Calculated properties

Task: estimate the PBEsol ΔSCF on r2SCAN+rVV10 geometries result for an F atom (in C4F5; bonded to C; F-C 1.36 Å; one of 3 alike) of reacted hexafluorobutadiene (split into F (on Hf) and C4F5 (on O)) on hydroxylated monoclinic HfO₂(1̄11) slab carrying 2.3 terminal OH groups, 2.3 bridging OH groups and 2.3 H₂O molecules per square nanometer of surface (coverage 0.76 per nm²) (remark: its lab check passed, but had no case like this; other products may be lower).
Answer: F 1s core-level binding energy (CLBE, from the surface's pre-adsorption vacuum level, aligned to one measured peak) 691.67 eV